Simulation summary

crystal & symmetry & case & method & remark & C 1s ΔBE (initial state, defective minus perfect crystal, 2-atom average at 2.2 Å from the defect center) [eV] & initial-state C 1s BE shift vs. pristine bulk (one atom, 2.3 Å from defect center) [eV] & Si 2p ΔBE (initial state, defective minus perfect crystal, 3-atom average at 2.5 Å from the defect center) [eV] & initial-state C 1s BE shift vs. pristine bulk (one atom, 2.9 Å from defect center) [eV] & Si 2p ΔBE (initial state, defective minus perfect crystal, 3-atom average at 3.7 Å from the defect center) [eV] & C 1s ΔBE (initial state, defective minus perfect crystal, 2-atom average at 3.9 Å from the defect center) [eV] \\
\hline
4H-SiC & P63mc & N on C's site next to P on Si's site, 4H polytype, charge 0, on the C site with 4 Si at 1.88 to 1.90 Å and the Si site with 4 C at 1.88 to 1.89 Å & DFT-r2SCAN & such values missed their lab check & 0.66 & 0.63 & 0.30 & 0.16 & 0.01 & 0.01 \\